DFT results

| Crystal | Symmetry | Functional | Remark | Result |
|---|---|---|---|---|
| In2Al5P6As | R3m, No. 160 | r2SCAN+rVV10 | doubtful: it includes the strain energy of another functional's geometry | E_f -0.58 eV per atom |
| BaPbPCl | R3m, No. 160 | optB88-vdW | - | Θ_D (elastic) 177.6 K |